With scalar-relativistic r²SCAN, we obtain for a free pair of neutral beryllium and cesium atoms (lowest state found, referenced to the free atoms) (remark: not checked against measurements) a V(r = 0.4 Å) of 905.1 eV, a V(r = 0.45 Å) of 679.3 eV, a V(r = 0.5 Å) of 518.2 eV, a V(r = 0.6 Å) of 309.7 eV, a V(r = 0.7 Å) of 192.8 eV and a V(r = 0.8 Å) of 126.3 eV. Calculations on an isolated pair of neutral V and Re atoms (lowest electronic state found, relative to the separate atoms) with scalar-relativistic r²SCAN (remark: not checked against measurements) yield a V(r = 0.3 Å) of 9601.6 eV, a V(r = 0.35 Å) of 6403.3 eV, a V(r = 0.4 Å) of 4362.4 eV, a V(r = 0.45 Å) of 3042.7 eV, a V(r = 0.5 Å) of 2179.4 eV and a V(r = 0.6 Å) of 1185.6 eV. Calculations on a free pair of neutral yttrium and lanthanum atoms (lowest state found, referenced to the free atoms) with scalar-relativistic LDA (remark: not checked against measurements) yield a V(r = 0.8 Å) of 614.1 eV, a V(r = 0.9 Å) of 392.6 eV, a V(r = 1 Å) of 259.6 eV, a V(r = 1.1 Å) of 174.2 eV, a V(r = 1.2 Å) of 116.8 eV and a V(r = 1.3 Å) of 78.85 eV. With scalar-relativistic LDA, we obtain for an isolated pair of neutral Re and Pb atoms (lowest electronic state found, relative to the separate atoms) (remark: not checked against measurements; lacks spin-orbit coupling, which matters here) a V(r = 2 Å) of 1.086 eV, a V(r = 2.2 Å) of -2.164 eV and a V(r = 2.4 Å) of -3.239 eV. Calculations on an isolated pair of neutral V and Sb atoms (lowest electronic state found, relative to the separate atoms) with scalar-relativistic Hartree-Fock (remark: not checked against measurements) yield a V(r = 0.6 Å) of 1069.4 eV, a V(r = 0.7 Å) of 621.3 eV, a V(r = 0.8 Å) of 387.9 eV, a V(r = 0.9 Å) of 255.8 eV, a V(r = 1 Å) of 173.9 eV and a V(r = 1.1 Å) of 117.7 eV. Calculations on a free pair of neutral beryllium and tin atoms (lowest state found, referenced to the free atoms) with scalar-relativistic r²SCAN (remark: not checked against measurements) yield a V(r = 0.4 Å) of 812.4 eV, a V(r = 0.45 Å) of 601.2 eV, a V(r = 0.5 Å) of 458.3 eV, a V(r = 0.6 Å) of 274.3 eV, a V(r = 0.7 Å) of 165.0 eV and a V(r = 0.8 Å) of 101.6 eV. Calculations on a free pair of neutral palladium and platinum atoms (lowest state found, referenced to the free atoms) with scalar-relativistic CCSD(T) (remark: not checked against measurements; lacks spin-orbit coupling, which matters here) yield a V(r = 1.8 Å) of 4.391 eV, a V(r = 2 Å) of -0.057 eV and a V(r = 2.2 Å) of -1.480 eV. With scalar-relativistic r²SCAN, we obtain for an isolated pair of neutral Cl and Lu atoms (lowest electronic state found, relative to the separate atoms) (remark: not checked against measurements) a V(r = 0.3 Å) of 7074.2 eV, a V(r = 0.35 Å) of 4720.4 eV, a V(r = 0.4 Å) of 3268.8 eV, a V(r = 0.45 Å) of 2308.9 eV, a V(r = 0.5 Å) of 1650.5 eV and a V(r = 0.6 Å) of 893.9 eV.